Calculated properties

## K2FeP2O7 (P-421m)
r2SCAN+U and HSE06 results
electronic permittivity: 2.36
ionic permittivity: 3.23
refractive index: 1.54
birefringence: 0.050
reflectance below the gap: 0.045
electronic polarisability: 13.5 Å³ per formula unit

## PbZrO₃ (#62)
DFT-HSE06 results
electronic permittivity: 5.53
refractive index: 2.35
birefringence: 0.027
reflectance below the gap: 0.163
electronic polarisability: 10.1 Å³ per formula unit
experiment: PbZrO3 (Pbam): electronic permittivity = 4.8, refractive index = 2.18 (at 589 nm, middle principal value)

## Na2Zn(SeO4)2·2H2O (P-1)
DFT-r2SCAN results
electronic permittivity: 2.71
ionic permittivity: 5.12
refractive index: 1.64
birefringence: 0.056
reflectance below the gap: 0.059
electronic polarisability: 17.7 Å³ per formula unit

## BaLaInO4 (P21/c)
DFT-r2SCAN results
electronic permittivity: 4.21
ionic permittivity: 18.1
refractive index: 2.05
birefringence: 0.019
reflectance below the gap: 0.119
electronic polarisability: 14.1 Å³ per formula unit

## Ba₂Zn₃Sb₂O₂ (#139)
DFT-HSE06 results
electronic permittivity: 9.64
refractive index: 3.11
birefringence: 0.267
reflectance below the gap: 0.263
electronic polarisability: 34.2 Å³ per formula unit

## Lu₂WO₆ (#19)
DFT-HSE06 results
electronic permittivity: 4.16
refractive index: 2.04
birefringence: 0.029
reflectance below the gap: 0.117
electronic polarisability: 13.7 Å³ per formula unit

## BaSrAs2 (P-62m)
r2SCAN and r2SCAN+rVV10 results
electronic permittivity: 7.56
ionic permittivity: 4.93
refractive index: 2.75
birefringence: 0.658
reflectance below the gap: 0.218
electronic polarisability: 21.8 Å³ per formula unit

## SrZn₂WN₄ (#121)
DFT-r2SCAN results
electronic permittivity: 6.52
ionic permittivity: 8.47
refractive index: 2.55
birefringence: 0.051
reflectance below the gap: 0.191
electronic polarisability: 16.8 Å³ per formula unit